Relaxed structures from a DFT study of randomly placed Ag atoms on Ti sites in TiSi2 (Fddd); 6.2 per 100 lattice sites, or 19% of the Ti sites

They can include metastable forms, forms that only their symmetry keeps from distorting, and reference structures, such as a clean host or a free molecule. Many lattices were held, and may come from another functional. Learned potentials proposed many of the starting structures, and made any amorphous part.

A periodic cell (13 Ag, 140 Si and 57 Ti atoms), relaxed in PBEsol with the lattice free:
210
Lattice="-4.736 -12.3622 4.3258 4.7475 4.1113 12.9633 -11.8459 8.2375 4.3075" pbc="T T T"
Si -1.092 -0.651 2.148
Ag -3.548 -2.048 2.176
Si -3.571 0.891 2.155
Si -2.354 1.256 4.247
Si -4.77 2.804 4.228
Si -4.731 -11.029 4.329
Ti -4.733 -8.243 4.335
Si -2.474 -6.852 4.294
Si -4.745 -5.451 4.28
Ti -2.385 -4.159 4.285
Ti -7.089 -4.124 4.284
Ti -4.755 -0.045 4.307
Ti -0.008 -0.02 4.336
Si -7.11 1.309 4.265
Si -9.462 2.792 4.309
Ti -7.096 4.089 4.313
Si -9.492 5.453 4.307
Si -4.777 -2.83 4.379
Si -7.067 -1.315 4.371
Si -2.355 -1.281 4.392
Ag -3.661 1.964 6.333
Si -3.59 -9.037 6.434
Si -10.679 -4.924 6.426
Si -5.938 -4.892 6.398
Si -1.185 -4.906 6.417
Si -8.251 -3.365 6.429
Si -3.517 -3.397 6.411
Si -8.324 -0.766 6.412
Si -13.056 -0.722 6.429
Si -6.026 0.66 6.384
Si -10.622 0.753 6.378
Si -8.29 4.867 6.442
Si -3.543 4.986 6.444
Ti -5.903 6.216 6.449
Ti -5.917 -10.301 6.487
Si -8.286 -8.954 6.478
Si -10.654 -7.502 6.494
Si -5.943 -7.516 6.484
Ti -8.278 -6.166 6.494
Ti -3.545 -6.204 6.48
Ti -5.94 -2.102 6.546
Ti -1.191 -2.105 6.473
Ti -10.655 -2.017 6.506
Si -3.566 -0.905 6.504
Si 1.116 -0.673 6.498
Si -1.13 0.659 6.497
Ti -13.038 2.052 6.457
Ti -8.286 2.068 6.465
Ti 1.185 2.083 6.488
Si -10.648 3.382 6.462
Si -6.012 3.446 6.491
Si -1.177 3.45 6.53
Si -12.948 4.791 6.481
Ti -10.67 6.173 6.464
Si -7.094 5.466 8.547
Ag -2.364 -8.32 8.587
Si -9.471 -7.065 8.649
Si -4.82 -6.992 8.599
Si -7.095 -5.633 8.647
Si -2.233 -5.487 8.576
Ag -9.486 -4.198 8.634
Ti -14.206 -4.104 8.634
Ag -4.701 -4.134 8.636
Si -11.944 -2.799 8.622
Si -2.304 -2.736 8.637
Si -14.313 -1.395 8.647
Si 0.02 -1.388 8.638
Si -4.683 -1.194 8.642
Ag -11.83 0.047 8.587
Ti -2.364 -0.008 8.649
Si 0.014 1.19 8.636
Si -9.476 1.524 8.606
Si -2.424 2.745 8.602
Si -11.838 2.907 8.608
Si -7.107 2.959 8.648
Ti -9.472 4.153 8.613
Ti -4.74 4.164 8.61
Si -11.858 5.496 8.619
Si -2.437 5.54 8.608
Si -9.474 6.903 8.577
Si -4.89 -9.663 8.7
Ti -7.095 -8.263 8.652
Si -11.943 -5.532 8.659
Si -7.085 -2.659 8.684
Si -9.492 -1.45 8.671
Ag -7.14 0.113 8.669
Si -4.595 1.43 8.705
Si 2.36 2.555 8.661
Ag 0.064 4.116 8.806
Si -1.151 -3.372 10.718
Si -10.755 4.732 10.731
Si -3.575 -7.583 10.816
Ti -1.2 -6.212 10.833
Ti -5.886 -6.132 10.8
Si -3.511 -4.96 10.812
Si -13.028 -4.835 10.8
Si -15.386 -3.376 10.808
Ti -13.024 -2.082 10.818
Ti -8.297 -2.057 10.815
Ti 1.198 -2.066 10.807
Ti -3.551 -2.025 10.795
Si -1.167 -0.728 10.798
Si -13.022 0.719 10.762
Si -3.536 0.744 10.822
Si 1.211 0.732 10.76
Ti -10.668 1.992 10.759
Ti -5.934 2.049 10.8
Ti -1.164 2.044 10.766
Si -8.312 3.248 10.759
Si -3.505 3.37 10.781
Si -5.806 4.733 10.813
Ti -3.551 6.146 10.8
Ag -8.272 6.151 10.801
Si -5.825 7.587 10.781
Si -8.296 9.134 10.807
Si -8.245 -4.856 10.886
Si -5.936 -3.356 10.859
Si -10.684 -3.341 10.883
Si -10.653 -0.739 10.863
Si -5.898 -0.74 10.887
Si -8.312 0.736 10.894
Si 1.256 3.309 10.904
Si -1.228 4.885 10.881
Si 0.017 -2.6 12.943
Ti 0.008 0.044 12.944
Si 2.391 1.341 12.896
Si -2.328 1.363 12.895
Si -9.455 2.767 12.906
Si -4.737 2.817 12.893
Si -0.026 2.824 12.918
Ti -11.833 4.103 12.901
Ti -7.095 4.058 12.917
Ti -9.455 8.166 12.939
Si -7.108 9.371 12.942
Si -2.426 -6.692 12.981
Si 0.023 -5.578 12.954
Si -9.48 -5.446 12.971
Si -4.825 -5.379 13.021
Ti -11.848 -4.107 12.987
Ti -7.084 -4.076 12.993
Ag -2.347 -3.967 12.972
Si -14.207 -2.953 12.984
Si -9.454 -2.788 13.007
Si -4.814 -2.695 12.961
Si -11.735 -1.426 12.963
Si -7.109 -1.334 12.994
Si -2.356 -1.149 12.972
Ti -9.484 -0.026 12.992
Ti -4.723 -0.001 12.978
Si -7.089 1.332 12.986
Si -11.714 1.376 12.983
Ti -2.352 4.102 12.991
Ti 2.381 4.152 12.993
Si -9.499 5.354 12.979
Si -4.732 5.418 12.974
Si 0.008 5.421 12.976
Si -7.091 6.891 13.003
Si -2.378 6.892 12.958
Ti -4.752 8.205 12.959
Si -10.68 3.326 15.009
Si -8.231 4.937 15.029
Ti -3.545 -6.209 15.148
Ti -5.908 -2.093 15.143
Ti -1.176 -2.134 15.101
Si -3.538 -0.904 15.101
Si 1.183 -0.905 15.092
Si -8.283 -0.75 15.133
Si -13.037 -0.686 15.133
Si -1.175 0.513 15.105
Si -6.008 0.617 15.103
Si -10.63 0.737 15.107
Ti -8.3 2.04 15.118
Ag -3.551 2.038 15.127
Si -6.016 3.492 15.104
Si -1.168 3.598 15.127
Si -3.547 4.982 15.109
Ti -5.92 6.172 15.12
Ti -1.183 6.216 15.094
Si -8.285 7.488 15.129
Si -3.547 7.511 15.112
Si -5.914 8.97 15.108
Ti -8.278 10.295 15.084
Si -1.216 -7.481 15.213
Si -5.934 -4.875 15.161
Si -1.185 -4.889 15.202
Si -8.279 -3.389 15.153
Si -3.582 -3.387 15.216
Si 1.187 -3.446 15.159
Ti -10.658 -2.046 15.155
Si -6.949 2.673 17.232
Ti -4.729 4.111 17.242
Ag -9.458 4.166 17.158
Si -2.37 -5.463 17.309
Ti -4.731 -4.142 17.304
Si -7.074 -2.828 17.3
Si -2.354 -2.8 17.304
Si -9.347 -1.43 17.283
Si -4.706 -1.322 17.27
Ti -7.073 -0.009 17.29
Si -9.352 1.326 17.317
Si -4.745 1.257 17.328
Si -7.004 5.535 17.279
Si -9.47 7.079 17.278
Ti -7.109 8.262 17.28
Si -7.11 11.034 17.276
Ag -11.81 -0.111 17.376
Ti -8.27 -2.073 19.449
Si -8.268 0.715 19.45
Ti -10.654 2.078 19.407
Si -10.585 -0.83 19.526

A periodic cell (13 Ag, 140 Si and 57 Ti atoms), relaxed in PBEsol with the lattice free:
210
Lattice="-11.8618 -4.1407 -0.0031 2.3682 -12.4021 8.6134 -2.368 8.2783 12.9349" pbc="T T T"
Ti -10.662 -6.235 2.138
Si -5.921 -0.829 2.133
Si -1.136 -0.798 2.128
Si -8.224 -4.981 2.223
Si -10.703 -3.372 2.222
Si -5.916 -3.447 2.163
Si -1.163 -3.391 2.155
Ti -8.282 -2.098 2.16
Ti -3.544 -2.097 2.154
Si -7.105 -6.99 4.208
Si -9.524 -5.429 4.243
Si -2.403 -1.262 4.245
Ti -9.489 -8.256 4.284
Si -2.479 -6.829 4.254
Si -4.758 -5.457 4.288
Si 0.023 -5.328 4.291
Ti -11.867 -4.163 4.312
Ti -7.12 -4.095 4.315
Ti -2.351 -4.122 4.315
Si -9.498 -2.935 4.322
Si -4.735 -2.756 4.3
Si 0.044 -2.84 4.259
Si -11.941 -1.397 4.347
Si -7.054 -1.342 4.274
Ti -4.731 0.003 4.317
Si -2.383 1.35 4.332
Si -8.431 -11.806 6.425
Ag -5.922 -10.399 6.435
Si -8.462 -9.157 6.383
Si -3.49 -8.931 6.432
Si -5.794 -7.407 6.404
Ag -8.219 -6.07 6.383
Si -1.206 -5.073 6.378
Si -5.84 -4.764 6.432
Si -10.642 -4.648 6.413
Si -3.607 -3.442 6.426
Si -8.294 -3.123 6.428
Ti -5.937 -2.007 6.438
Ag -1.176 -1.995 6.43
Ti -10.701 -10.39 6.466
Si 1.177 -9.08 6.499
Ti -3.544 -6.21 6.463
Ti -10.671 -2.004 6.468
Si -8.319 -0.628 6.5
Si -3.65 -0.603 6.48
Si -10.564 0.699 6.457
Si -5.954 0.77 6.469
Si -1.169 0.886 6.45
Ti -3.536 2.085 6.513
Si -1.203 3.371 6.5
Si -10.579 -7.67 6.559
Si -1.222 -7.538 6.567
Ag -7.134 -8.292 8.394
Si -2.387 -11.125 8.536
Si -9.583 -15.175 8.579
Si -2.353 -13.755 8.619
Si -7.098 -13.676 8.603
Ti -9.501 -12.451 8.595
Ti -4.78 -12.409 8.577
Ti -0.018 -12.407 8.598
Si -9.492 -9.794 8.606
Si -0.021 -9.679 8.625
Ti -2.405 -8.318 8.648
Si -4.703 -6.939 8.642
Si -2.471 -5.566 8.642
Ti -9.483 -4.085 8.57
Ti -4.723 -4.095 8.599
Si -11.86 -2.775 8.579
Si -7.115 -2.735 8.613
Si -2.45 -2.714 8.608
Si -9.487 -1.28 8.632
Si -4.756 -1.308 8.624
Ti -11.867 0.042 8.65
Ti -2.319 -0.007 8.601
Si -4.737 1.362 8.616
Si -7.123 2.776 8.643
Si -2.362 2.86 8.644
Ti -4.72 4.138 8.63
Si -7.183 -11.267 8.652
Si -0.014 -7.147 8.664
Si -9.58 -6.713 8.656
Si -11.802 -5.282 8.687
Si -7.103 -5.242 8.66
Ag -0.114 -4.322 8.66
Ti -7.112 0.034 8.654
Si -9.494 1.361 8.651
Si -4.643 -9.77 8.789
Si -8.315 -13.225 10.689
Si -5.843 -11.464 10.694
Si -8.251 -7.563 10.728
Ti -5.972 -6.158 10.743
Si -10.64 -3.193 10.701
Si -3.572 0.702 10.736
Ti -1.166 2.053 10.75
Si -6.042 4.745 10.737
Si -1.025 -11.832 10.8
Si -10.601 -11.679 10.789
Ti 1.242 -10.358 10.787
Ti -8.31 -10.316 10.756
Si -10.645 -9.179 10.829
Si -6.01 -8.919 10.776
Si -1.031 -8.888 10.775
Si -3.583 -7.44 10.785
Ti -1.184 -6.213 10.765
Si -3.586 -4.865 10.775
Si -8.259 -4.758 10.777
Si -5.937 -3.387 10.766
Si -1.309 -3.426 10.802
Ti -3.547 -2.07 10.759
Ti -8.312 -2.04 10.782
Si -10.675 -0.692 10.775
Si -5.928 -0.718 10.777
Si -1.323 -0.712 10.794
Si -12.971 0.666 10.822
Si -8.303 0.72 10.781
Ti -5.917 2.041 10.765
Ti -10.691 2.062 10.798
Si -3.544 3.266 10.78
Si -8.323 3.413 10.771
Ag -3.706 6.145 10.781
Ag -3.18 -10.336 10.864
Ag -10.811 -6.165 11.02
Ag -7.055 -12.432 12.731
Si -4.664 -10.946 12.929
Si -7.129 -9.468 12.938
Ti 0.002 -8.265 12.941
Ti -9.511 -8.236 12.918
Ti -4.752 -8.222 12.943
Si -7.125 -6.922 12.939
Si -2.379 -6.925 12.902
Si -0.022 -5.497 12.884
Si -4.776 -5.45 12.917
Ti -2.384 -4.161 12.933
Ag -11.839 -4.068 12.9
Ti -7.115 -4.132 12.92
Si -4.766 -2.804 12.918
Si -9.381 -2.729 12.945
Si -7.089 -1.321 12.912
Si -11.871 -1.24 12.922
Ti -9.488 -0.02 12.912
Ti -4.72 -0.017 12.922
Si -11.851 1.243 12.935
Si -7.089 1.325 12.91
Si -2.471 1.409 12.885
Si -9.359 2.682 12.896
Si -4.753 2.817 12.922
Ti -7.086 4.13 12.924
Ti -2.369 4.111 12.94
Si -2.408 6.888 12.907
Si -9.509 -11.011 12.958
Si -9.325 -5.505 12.951
Si -2.467 -1.438 12.957
Si -4.747 5.39 13.003
Si -9.383 5.552 12.975
Si -2.348 -9.51 13.074
Si -0.074 -3.062 13.063
Ag -11.742 4.164 13.07
Si -1.322 -7.626 15.05
Ti -3.58 -6.206 15.046
Si -8.293 -0.73 15.04
Si -10.667 0.729 15.034
Ag -10.763 -10.273 15.134
Ti -5.945 -10.282 15.102
Si -3.605 -8.986 15.137
Si -8.26 -8.923 15.057
Si -5.953 -7.515 15.084
Si -10.68 -7.358 15.105
Ti -8.327 -6.157 15.106
Si -10.684 -4.856 15.138
Si -5.94 -4.859 15.077
Si -1.297 -4.763 15.103
Si -8.305 -3.4 15.082
Si -3.579 -3.365 15.081
Ti -10.694 -2.077 15.09
Ti -5.928 -2.041 15.082
Ti -1.196 -2.044 15.12
Si -13.038 -0.776 15.068
Si -3.573 -0.751 15.05
Si -5.932 0.715 15.051
Si -1.214 0.734 15.097
Ti -8.29 2.067 15.063
Ti -3.533 2.08 15.068
Si -5.894 3.423 15.085
Ti -7.136 -8.306 17.207
Si -9.487 -6.987 17.237
Si -4.764 -6.914 17.22
Si -11.764 -5.578 17.242
Si -7.124 -5.471 17.241
Si -2.41 -5.479 17.166
Ti -4.749 -4.157 17.228
Ti -0.012 -4.14 17.249
Si -7.101 -2.889 17.17
Si -9.487 -1.269 17.152
Ti -7.133 0.018 17.226
Si -9.486 -9.575 17.294
Si -0.014 -6.92 17.292
Ti -9.49 -4.151 17.251
Si -2.386 -2.955 17.251
Si -11.778 -2.68 17.267
Si -4.863 -1.447 17.254
Ag -2.436 0.004 17.285
Si -8.309 -7.576 19.344
Si -10.61 -8.956 19.434
Ti -10.695 -6.216 19.398
Ti -5.956 -6.235 19.399
Si -8.31 -5.071 19.383
Si -3.659 -4.798 19.402
Si -5.871 -3.483 19.374
Si -1.211 -3.308 19.373
Ti -3.582 -2.084 19.376

A periodic cell (13 Ag, 140 Si and 57 Ti atoms), relaxed in PBEsol with the lattice free:
210
Lattice="-11.8603 0.0219 -4.3177 -2.3536 -12.3883 8.6481 -2.3814 8.2402 12.9371" pbc="T T T"
Ag -10.666 -2.102 -2.257
Si -8.254 -0.654 -2.159
Si -10.677 0.808 -2.153
Si -11.894 -5.288 -0.089
Ti -9.51 -4.081 0.015
Si -7.099 -2.757 0.032
Si -11.843 -2.725 -0.013
Si -9.494 -1.341 0.03
Si -4.729 -1.327 -0.001
Ti -11.869 0.029 0.02
Ti -7.108 -0.018 -0.007
Ti -2.356 -0.012 -0.008
Si -9.501 1.323 -0.007
Ag -10.649 -6.166 2.007
Si -13.111 -7.55 2.132
Si -8.179 -4.745 2.1
Ti -3.534 -2.076 2.139
Si -10.575 -0.632 2.142
Ti -10.686 2.074 2.138
Ti -5.927 2.052 2.134
Si -13.127 -4.89 2.16
Si -5.891 -3.405 2.16
Si -10.571 -3.344 2.211
Ag -13.082 -2.022 2.214
Ti -8.301 -2.049 2.183
Si -5.904 -0.721 2.159
Si -1.272 -0.671 2.165
Si -8.289 0.718 2.155
Si -3.556 0.729 2.162
Si -13.084 0.919 2.157
Si -11.833 1.126 4.233
Si -11.833 -9.538 4.341
Ti -9.461 -8.229 4.325
Si -11.799 -6.866 4.291
Si -7.062 -6.94 4.277
Si -9.487 -5.488 4.258
Si -4.728 -5.452 4.302
Ti -11.833 -4.188 4.308
Ti -7.115 -4.148 4.297
Ti -2.342 -4.106 4.315
Si -9.465 -2.837 4.339
Si -4.724 -2.76 4.299
Si -7.09 -1.333 4.313
Si -2.394 -1.287 4.266
Ti -9.488 -0.007 4.327
Ti -4.735 -0.006 4.33
Si -7.098 1.335 4.297
Si -2.378 1.32 4.315
Si -9.403 2.711 4.253
Si -4.742 2.792 4.284
Si -11.817 -1.339 4.393
Ag -12.13 4.09 4.455
Si -5.837 -4.784 6.442
Si -5.97 3.324 6.365
Si -1.21 3.394 6.42
Si -10.511 3.514 6.434
Si -8.368 -11.727 6.484
Ti -10.67 -10.332 6.503
Ag -5.886 -10.328 6.499
Si -13.034 -9.1 6.474
Si -8.373 -9.041 6.5
Si -3.458 -8.886 6.465
Si -10.68 -7.71 6.48
Si -5.833 -7.485 6.514
Ag -13.085 -6.201 6.487
Ag -8.283 -6.166 6.48
Ti -3.55 -6.186 6.474
Si -10.66 -4.679 6.482
Si -3.623 -3.475 6.453
Si -13.023 -3.329 6.513
Si -8.292 -3.268 6.457
Ti -10.654 -2.069 6.488
Ti -5.915 -2.063 6.475
Si -13.017 -0.888 6.507
Si -8.259 -0.746 6.471
Si -3.628 -0.619 6.498
Si -10.568 0.619 6.493
Si -5.954 0.746 6.45
Ag -12.856 1.988 6.517
Ti -8.307 2.074 6.453
Ti -3.562 2.098 6.471
Si -8.28 4.913 6.464
Si -13.15 5.112 6.569
Si -7.057 -2.929 8.537
Si -4.706 1.122 8.544
Ag -4.91 4.28 8.487
Si -9.468 -9.592 8.636
Si -14.217 -9.523 8.621
Ti -7.113 -8.271 8.611
Ti -2.339 -8.275 8.629
Ti -11.851 -8.226 8.635
Si -4.715 -6.939 8.633
Si -2.39 -5.447 8.582
Ti -4.717 -4.151 8.638
Si -11.831 -2.881 8.638
Si -4.698 -1.406 8.642
Si -9.503 -1.29 8.582
Ti -11.836 -0.055 8.643
Ti -2.355 -0.039 8.649
Si -9.503 1.336 8.61
Si -7.247 2.742 8.606
Ti -14.248 4.126 8.615
Ti -9.5 4.144 8.634
Si -11.806 5.396 8.556
Si -7.227 5.589 8.61
Si -9.53 6.937 8.64
Si -14.275 6.981 8.553
Si -7.116 -11.124 8.699
Si -2.343 -11.053 8.671
Si -4.7 -9.545 8.703
Si -14.245 -6.949 8.7
Si -9.493 -6.919 8.689
Si -11.825 -5.53 8.724
Si -7.054 -5.49 8.697
Ti -9.483 -4.197 8.661
Ti -14.223 -4.148 8.656
Si -2.368 -2.904 8.721
Si -14.229 -1.329 8.653
Ti -7.083 0.008 8.658
Si -14.258 1.357 8.655
Si -2.576 2.613 8.746
Si -11.836 2.895 8.682
Ag -8.207 -2.049 10.672
Si -3.528 3.548 10.747
Ti -3.605 6.21 10.741
Ti -3.539 -10.341 10.804
Si -10.641 -9.098 10.753
Si -5.915 -9.046 10.794
Si -8.149 -7.659 10.83
Si -13.134 -7.569 10.846
Si -3.634 -7.643 10.762
Ti -5.899 -6.25 10.803
Si -8.157 -4.921 10.787
Si -13.12 -4.79 10.803
Si -3.628 -4.846 10.833
Si -5.831 -3.524 10.83
Si -10.691 -3.316 10.803
Ti -3.539 -2.146 10.814
Ti -13.02 -2.045 10.786
Si -5.824 -0.829 10.779
Si -10.764 -0.635 10.813
Si -3.468 0.511 10.836
Si -13.059 0.736 10.762
Si -8.385 0.786 10.754
Ag -5.881 1.996 10.798
Ti -10.674 2.075 10.757
Si -13.056 3.259 10.77
Si -8.365 3.449 10.805
Si -10.602 4.762 10.837
Si -5.943 4.968 10.836
Ti -8.305 6.162 10.791
Si -5.957 7.427 10.774
Ag -10.609 -6.219 10.946
Si -11.823 1.298 12.842
Ti -9.506 -8.259 12.936
Ti -4.724 -8.24 12.933
Si -14.345 -2.642 12.922
Ti -14.225 0.04 12.943
Ti -9.494 0.037 12.919
Si -9.486 2.752 12.932
Ti -7.098 4.097 12.939
Si -4.732 5.443 12.935
Si -11.927 -7.117 12.993
Si -7.123 -6.912 12.967
Si -4.745 -5.494 12.983
Si -14.318 -5.374 12.973
Si -9.364 -5.448 13.014
Ti -7.121 -4.149 12.967
Si -9.43 -2.758 12.951
Si -4.749 -2.808 12.967
Si -7.11 -1.31 12.989
Si -11.864 -1.185 12.984
Ti -4.75 -0.051 12.96
Si -7.129 1.242 12.998
Si -4.71 2.839 13.001
Ag -11.925 -4.048 13.05
Si -5.892 -7.495 15.046
Ti -13.055 -6.168 15.083
Ti -3.547 -6.159 15.132
Ti -8.305 -6.113 15.123
Si -15.414 -4.787 15.093
Si -5.94 -4.845 15.116
Si -8.321 -3.352 15.107
Si -3.552 -3.411 15.101
Ti -15.41 -2.035 15.13
Ti -10.674 -2.04 15.111
Ti -5.936 -2.045 15.096
Si -13.053 -0.835 15.105
Si -8.292 -0.734 15.103
Si -3.55 -0.702 15.11
Si -10.553 0.646 15.103
Si -5.936 0.717 15.129
Ti -3.562 2.033 15.113
Ti -8.3 2.06 15.085
Si -5.936 3.367 15.113
Si -3.651 4.737 15.053
Si -10.654 -4.874 15.173
Si -13.1 -3.333 15.211
Si -4.831 -6.71 17.223
Si -7.099 -2.774 17.203
Si -9.505 -1.262 17.205
Si -7.147 -5.241 17.273
Ti -14.238 -4.147 17.289
Ti -9.496 -4.094 17.283
Ti -4.758 -4.047 17.265
Si -11.859 -2.782 17.278
Si -4.759 -1.321 17.267
Ti -7.126 0.027 17.286
Si -4.741 1.357 17.258
Si -5.84 -3.478 19.462
